Simulation summary

silanol-terminated SiO$_2$ (α-cristobalite, (101) face) with 4.9 single ≡Si–OH sites per nm², I atom (in HfI3; bonded to Hf; accepting an H bond from O; one of 3 alike) of the adsorbed product of the step O-H* + HfI4 → O-HfI3* + HI, coverage 0.61 per nm² by HSE06 ΔSCF on r²SCAN+rVV10 geometries (remark: its lab check passed, but had no case like this; the product may have lower forms) => core-level I 3d5/2 binding energy (from the vacuum level of the adsorbate-free surface, calibrated to one measured line) 625.35 eV
clean RuAl(110), I atom (bonded to 2 Ru of the surface) of reacted SiH2I2 (split into SiH (on Ru), H (on Ru), I (on Ru) and I (on Al and Ru)), coverage 1.00 per nm² by r²SCAN ΔSCF on r²SCAN+rVV10 geometries (remark: its lab check passed, but had no case like this; other products may be lower) => core-level I 3d5/2 binding energy (from the Fermi level, calibrated to one measured line) 619.59 eV